Simulation summary

| Compound | Symmetry | System | Method | Result |
|---|---|---|---|---|
| SrMnO4 | P21/c | element: O | r2SCAN+U | surface oxygen vacancy formation energy 0.63 eV |
| Ba3Zn2(BO3)3F | Pnma | - | DFT-HSE06 | calculated VBM–CBM gap 5.3 eV |